Computed values

| formula | case | theory | ΔZPE(E<sub>a</sub>) from an intermediate state [eV] | ΔZPE of the transition state relative to the separated reactants [eV] | zero-point correction to E<sub>ads</sub> before reaction [eV] | ZPE(separated products) − ZPE(separated reactants) [eV] |
|---|---|---|---|---|---|---|
| otherwise unpassivated GaN(10-10) surface | reaction SiH2Cl2(g) + NH2* → NH(SiH2Cl)* + HCl(g) (exchange with a surface group; the two bonds swap partners) at a surface Ga atom, with an H-terminated N neighbour, 1.32 nm² supercell | r²SCAN+rVV10 | -0.13 | -0.07 | 0.09 | -0.10 |